Simulation summary

Formula  Symmetry  System  Functional  Result
BaTi4O9  Pmmn  N on O's site, site 4e at 0.25 0.6 0.94  r²SCAN with HSE06 band edges  PL band width W(300 K) for electron capture by the 0 state 0.72 eV
Ni20AlB14  Fm-3m  (110) surface, ending in half a plane of B over 5 Ni and, on the other side, ending in half a plane of B over Ni6AlB6  DFT-r2SCAN  γ_avg 2.37 J m-2; mean direction-averaged surface stress (tensile positive) 2.6 N/m